Calculated properties

The removal of one surface atom as SiI2(g) on I-covered Si(100) at 6.8 I atoms/nm², starting from the clean p(2×2) buckled-dimer surface (1.18 nm² surface cell) was studied in r2SCAN+rVV10 (remark: not checked against measurements; an upper bound), where its removal energy (at the easiest site found, with any ligands taken from the surface) equals 5.27 eV.
Cl on N's site in a stack of amorphous HfO2 and amorphous SiO2 between TiN(001) electrodes with 1.7 more O per nm² (in the electrode's outer plane at interface 1 (with the amorphous HfO2), at a site bonded to 5 Ti, 8.6×10¹³ per cm²) was studied in GGA-PBEsol (remark: one site in one model; not checked against measurements), where its formation energy at the electrode's Fermi level (against Cl2 molecules and N2 molecules) equals 1.63 eV.
substitutional Mn at a site 2.5 Å below the Mo(111) surface was studied in rev-vdW-DF2 (remark: this method missed its lab check on pure metals; its moment differs between functionals, so its structure may too), where its substitution energy (Mn taken from a free Mn atom, Mo returned to solid Mo) equals -3.51 eV and its segregation energy (from the like site 5.2 Å deep, negative if this site is favored) equals -0.22 eV.
Within r2SCAN ΔSCF on r2SCAN+rVV10 geometries, a surface Si atom (bonded to Si and 2 Ge, and to N of the adsorbate; 0.4 Å below the adsorbate-free surface's top heavy atom) beside reacted trisilylamine (split into SiH3 (on Ge) and H6NSi2 (on Si)) on (100)-oriented Si₀.₅Ge₀.₅ with a bare surface (tilted dimers, p(2×2) superstructure) (surface concentration Γ = 0.82 nm⁻²) (remark: its lab check passed, but had no case like this; one random arrangement of the alloy; other products may be lower) is found to have a core-level Si 2p3/2 binding energy (from the vacuum level of the adsorbate-free surface, calibrated to one measured line) of 104.82 eV, a core-level Si 2p3/2 binding-energy shift (relative to the substrate's own line) of 0.61 eV, an initial-state part of the Si 2p3/2 shift (relative to the substrate's own line) of 0.35 eV and a final-state (screening) part of the Si 2p3/2 shift (relative to the substrate's own line) of 0.26 eV.
a Σ5 (310)[001] symmetric tilt boundary in fcc Cu containing interstitial O (boundary decorated with one O atom per 0.20 nm², elongated along its normal at 0 K with the cross-section held fixed, bicrystal cell of 40 sites, smallest width 3.6 Å, interboundary distance 12 Å, strain computed from the undecorated bicrystal's length) was studied in r²SCAN, where its distance between the Cu-O neighbours that the load stretches most (at 0% strain) equals 2.04 Å and its radius of the largest void, to the nearest nucleus (at 0% strain) equals 2.1 Å.
Within HSE, B on Si's site with added H near the interface of nitrided SiO2 on 4H-SiC(11-20) (1.9 Å into the 4H-SiC from interface 1) (remark: one site in one model; one charge is only metastable; its depth differs with its charge; this method missed its lab check) is found to have a transition level above valence band of 4H-SiC (0/-2) of 3.68 eV and a transition level above valence band of 4H-SiC (-1/-2) of 3.67 eV.
Within RPBE on r2SCAN geometries, Sb substituted at the Ni position in non-crystalline Ni₆₀Nb₄₀ (site average) (remark: the same calculation in r2SCAN missed its lab check; a learned potential made the glass; only 2 sites gave a value; sites were chosen for an easy hop of the host's atom) is found to have an activation energy of the vacancy hop relative to Ni's own (barrier difference less binding) of -0.59 eV.
the reaction Al(acac)(CH3)* → Al(CH3)* + acac* on Rh(100) (acac: acetylacetonate) was studied in optB88-vdW//rev-vdW-DF2 (remark: the same calculation in rev-vdW-DF2 missed its lab check), where its activation barrier from the adsorbed reactant equals 1.17 eV.
The vacancy–Sn complex (V_Ga–Sn_Ga) in ZB gallium monoarsenide (charge -1, spin 1/2, about C1 symmetry, nucleus: As with 3 Ga at 2.45 to 2.46 Å, with the most spin) was studied in DD-PBE0 on HSE06 geometries (remark: probably depends on the cell's size; sensitive to the k-mesh; the isotropic part lacks core polarization), where its isotropic ⁷⁵As hyperfine coupling a equals 305 MHz and its axial ⁷⁵As hyperfine coupling b (A∥ = a + 2b) equals 122 MHz.
An In atom (bonded to 5 O; 3.34 Å from the defect) at an O vacancy holding two H (charge +2; as one H on metal and a hydroxyl; the missing O was bonded to 3 In; nearest metals In at 2.0 Å, In at 2.3 Å, In at 2.7 Å, Zn at 2.8 Å and In at 3.5 Å) in amorphous In-Zn oxide (In:Zn = 5:1) was studied in LAK on r2SCAN geometries (remark: such values missed their lab check, which had only other elements; a learned potential made the glass), where its quadrupole coupling C_Q of ¹¹⁵In equals 210 MHz.
The N–N complex (N_O–N_O) in cassiterite (tin(IV) oxide) (charge -1, Cs but nearly C2h symmetry, local vibrational mode: the highest of 2, mainly a stretch of Sn-N) was studied in RPBE at r2SCAN's lattice (remark: its lab check passed, but had no case like this), where its harmonic wavenumber equals 796 cm-1.
The Li–Ti complex (Liᵢ–Ti_Hf) in m-hafnium dioxide (q = 0, S = 1/2, approximately C1 symmetry) was studied in PBEsol on HSE06 geometries, where its net spin on all the Hf atoms equals 0.05 electrons, its net spin on all the Li atoms equals 0.04 electrons, its net spin on all the O atoms equals 0.10 electrons and its net spin on all the Ti atoms equals 0.81 electrons.
Within finite-field PBEsol, those unreacted O-H bonds that were held in place (1 per cell) around the step O-H* + O-Hf(OH)3* → (O)2Hf(OH)2* + H2O (earlier: HfCl4 binds at O-H and loses Cl as HCl, then H2O replaces the grafted group's Cl with OH, releasing HCl (three times)) on amorphous SiO2 with 4.1 OH per nm² (1.5 nm² cell) (remark: not checked against measurements; one small patch, and a learned potential made the glass; the product may have lower forms; each bond is taken as a local mode) is found to have a summed infrared intensity of their stretches (after the step, field normal to the surface) of 0.0 km/mol.
Within ωB97M-V/SMD//B3LYP-D4, the first intermediate in the aqueous cleavage of the Si-Si bond of SiF3-SiF3 (a cluster model of silicon) by HF2⁻ (3 further explicit waters, etchant at 1 mol/L, associative path; at this point: adduct) is found to have a Si-Si Wiberg bond order (bond to the leaving group) of 0.81, an intrinsic atomic orbital charge on the central Si of 1.65 e and an intrinsic atomic orbital charge on the leaving Si of 1.55 e.
Within RPBE//rev-vdW-DF2, the reaction chd* → cyclo[CH2CHCHCHCHCH]* + H* on Ru(0001) precovered with 5.9 CH3 per nm² (1.02 nm² cell, chd: 1,3-cyclohexadiene) (remark: any barrier to entering the layer is left out) is found to have an energy of the transition state relative to the gas-phase reactant of 1.22 eV.
Pt substituted at the Hf position in non-crystalline Hf₄₁Si₁₁N₄₈ (site average) was studied in r²SCAN (remark: not checked against measurements; a learned potential made the glass), where its substitution energy (against bulk Pt and bulk Hf) equals 2.71 eV.
The vacancy–N complex (V_P–N_P) in zinc-blende gallium monophosphide (charge 0, spin 1/2, about C1 symmetry, nucleus: P with 4 Ga at 2.35 to 2.45 Å, 2.45 Å from the atom with the most spin) was studied in HSE (remark: this charge is never the stable one), where its net spin on the atom (in its Voronoi cell) equals 0.061 electrons, its net s spin on the atom (in its PAW sphere) equals 0.008 electrons, its net p spin on the atom (in its PAW sphere) equals 0.027 electrons and its net d spin on the atom (in its PAW sphere) equals 0.002 electrons.
One N2 molecule in HfAl₂O₅ (amorphous) (at one cell's bottleneck, in a ring of 4 Al, 1 Hf and 5 O atoms, centred 1.92 Å from the nearest atom of the undisturbed glass, closest contact N to Hf 2.29 Å) was studied in PBE0-D3(BJ) on r2SCAN+rVV10 geometries (remark: not checked against measurements; a learned potential made the glass; for the intact gas, which may also react with the glass), where its barrier to permeation (highest point of the easiest path through the glass, relative to the free gas) equals 4.34 eV.
tungsten silicide (WSi₂) [I4/mmm] (0.2 at% Si above stoichiometry) was studied in PBEsol + transition-state theory with r2SCAN vibrations (remark: the same calculation in r2SCAN missed its lab check on diffusion in compounds; a lower path may exist; may not be converged with the cell's size), where its Arrhenius activation energy at 300 °C of the net-transport (not tracer) diffusivity of whole formula units (along c) equals 7.41 eV, its log10 of the net-transport (not tracer) diffusivity of whole formula units in cm²/s at 100 °C (along c) equals -99.5, its log10 of the net-transport (not tracer) diffusivity of whole formula units in cm²/s at 300 °C (along c) equals -64.9 and its log10 of the net-transport (not tracer) diffusivity of whole formula units in cm²/s at 400 °C (along c) equals -55.2.
the rupture of the Si–N linkage of SiF₃–NHSiH₃ (a molecular model of silicon nitride) on reaction with the F⁻ ion in water (with 2 extra explicit water molecules and 1 M etchant, via an associative route) was studied in ωB97M-V/C-PCM//B3LYP-D4 (remark: this method missed its lab check), where its Gibbs energy of the fourth transition state relative to the separated reactants (Si-N breaks, 25 °C) equals -56.7 kJ/mol and its Gibbs energy of the product complex relative to the separated reactants (25 °C) equals -71.8 kJ/mol.
Within HSE06 on r2SCAN geometries, an O atom (bonded to 4 In; 2.38 Å from the defect) at an O vacancy holding one H (charge -1; as H on metal; the missing O was bonded to 3 In and 1 Zn; nearest metals In at 2.0 Å, In at 2.0 Å, Zn at 2.3 Å, In at 2.7 Å and Zn at 3.2 Å) in amorphous In-Ga-Zn oxide (In:Ga:Zn = 4:2:3) (remark: such values missed their lab check; a learned potential made the glass; it may ionize in a larger cell; metals trap two of the electrons, and in HSE06 such forms are almost never as stable as charge +1) is found to have a quadrupole coupling C_Q of ¹⁷O of -4.62 MHz.
Within rev-vdW-DF2 with HSE06 band edges, substitutional Pd on the Zn site (Pd_Zn) in ordered ZnSe₀.₂₅S₀.₇₅ [P4̄3m] (ordered alloy, elemental reference states for all atomic chemical potentials) (remark: not checked against measurements) is found to have a formation energy with Fermi level in mid gap of 2.67 eV and a most stable charge with Fermi level in mid gap of -1 e.
hydroxylated monoclinic ZrO₂(001) with 7.5×10¹⁴ bridging OH/cm², after adsorbing 7.5×10¹⁴ HCl/cm² (1.07 nm² surface cell) was studied in r2SCAN+rVV10 (remark: a rebuilt layer, which a real surface needn't reach), where its mean Bader charge (added Cl bonded to 1 Zr) equals -0.69 e and its mean Cl-Zr bond length (added Cl bonded to 1 Zr) equals 2.569 Å.
the reaction SiH2Cl2* → SiH2Cl* + Cl* on Si-terminated Mo3Si(110) precovered with 8.9 Cl per nm² (1.35 nm² cell) was studied in r2SCAN+rVV10//rev-vdW-DF2 (remark: not checked against measurements; it may split as it lands; the layer rearranges into a higher form than its reference, and a lower one may exist), where its reaction energy (each species adsorbed separately) equals 2.07 eV.